Simulation summary

## tetragonal La2ZrRh4Ge3 in P-4m2, No. 115
r²SCAN results
ωp: 3.09 eV
√⟨v_F²⟩: 4.03 ×10⁵ m/s
figure of merit ρ0λ: 21.4 ×10⁻¹⁶ Ω m²
lowest Drude plasma frequency: 2.32 eV
max. plasma freq.: 3.41 eV
ρλ product along the best axis: 17.4 ×10⁻¹⁶ Ω m²

## monoclinic TiTaMo in C2/m, No. 12
r²SCAN results
enthalpy of formation: -0.13 eV atom⁻¹